DFT results

PBE+D3 gives an isolated sheet of ordered CdI0.75Br0.75Cl0.5 a calculated band gap of 2.7 eV. vdW-DF-cx gives an isolated sheet of monoclinic yttrium chloride (space group C2/m) (2-layer) a calculated band gap of 4.7 eV. HSE06@PBE gives rock-salt PbS (space group Fm-3m) a calculated band gap of 0.5 eV. As measured, PbS (Fm-3m) has a band gap of 0.4 eV (galena). HSE06+D4 gives tetragonal LiCuS (space group P4_2/mmc) a calculated band gap of 1.8 eV. Measurements on LiCuS (phase not stated) find an optical gap of 2.0 eV (indirect transition assumed, sputtered film, optical transmission and reflection).